DFT results

Calculations on Hg4ZnS5 in R3m with HSE06+D4 yield a calculated Eg^dir of 0.639 eV. With HSE06@PBE, we obtain for a (100) thin film of Ga₂O₃ (approximately 12 Å thick, with In on the outermost Ga sites) a calculated Eg^dir of 3.691 eV. Calculations on a (11-20) film of GeTe (about 13 Å thick, with Sn for the outermost Ge) with DFT (LDA) yield a calculated Eg^dir of 0.218 eV. Calculations on a (101̄1) thin film of CaZn₂Sb₂ (approximately 14 Å thick, with Sn on the outermost Zn sites) with PBE+D3(BJ) yield a calculated Eg^dir of 0.401 eV. Calculations on the (100) surface of MgZnF4 in P-421m (7.1 Å film) with DFT-PBE yield a calculated Eg^dir of 4.607 eV. With hybrid DFT (HSE06), we obtain for the (101) surface of tetragonal TlInSe₂ in #140 (7.6 Å thin film) a calculated Eg^dir of 2.091 eV. Experimentally, TlInSe2 (TlSe type, I4/mcm) has a smallest direct gap of 1.36 eV (single crystal, forbidden direct transition, extrapolated to zero pressure, optical absorption). Calculations on AlSb with HSE06@PBE yield a calculated Eg^dir of 2.164 eV. In the lab, it shows a smallest direct gap of 2.3 eV (zincblende, 295 K, critical point E0, electroreflectance). With SCAN, we obtain for a 2D slab of 3R-MoSSe in #160 (N = 4 layers) (remark: doubtful: the gap is so narrow that the bands may be crossed or inverted) a calculated Eg^dir of 0.301 eV.